Q: What does HSE06 on r2SCAN geometries (VASP) give for Al on B's site at the coherent twin boundary on (111) in BAs [F-43m, No. 216] (a rotation twin, charge 0) (remark: not checked against measurements)?
A: The segregation energy at the site closest to the fault plane (negative = bound) is -0.074 eV.